| compound | case | method | remark | reaction energy per molecule relative to the uncoated surface and gas-phase molecules (negative = favorable) [eV] |
|---|---|---|---|---|
| Cu(100) (clean surface) | ordered monolayer of the phosphonic acid C8H19O3P (R-PO(OH)2 → RPO3H* + ½ H2, R = octyl), surface density 5.26 molecules per nm², 2 in each cell | optB88-vdW on rev-vdW-DF2 geometries | not checked against measurements; a proton has passed between the heads, so the equation gives their average form | -2.70 |
| bare α-Al2O3(0001) | ordered monolayer of the thiol C12H26S (R-SH → RS* + H*, R = dodecyl, H* on a surface anion), 2.56 molecules per nm², 1 per cell | r2SCAN+rVV10 on rev-vdW-DF2 geometries | not checked against measurements | -2.43 |